DFT results

We ran HSEsol on a neutral vacancy on the chromium sublattice (VCr) in niobium chromium silicide (Nb2Cr3Si) in #194 (36 atoms per supercell) and found that its mean density of states in a window of roughly ±0.4 eV centred on EF is 0.465 states/eV per atom.